First-principles data

Calculations on the reaction H2O* + Br* → HBr* + OH* on Mo(110) with r2SCAN+rVV10//rev-vdW-DF2 (remark: the same calculation in rev-vdW-DF2 missed its lab check) yield a ΔE‡ from the separately adsorbed reactants of 1.43 eV.

With RPBE//rev-vdW-DF2, we obtain for the reaction RuCp2* + O* → Ru(Cp)* + cyclo[CH(O)CHCHCHCH]* on Ru(0001) precovered with 5.0 O per nm² (surface cell area 1.59 nm²) (remark: a lower path, on which other bonds change too, may exist; the barrier may be too low, as DFT didn't follow the whole path; only an estimate, as no saddle converged) a ΔE‡ from the separately adsorbed reactants of 2.22 eV.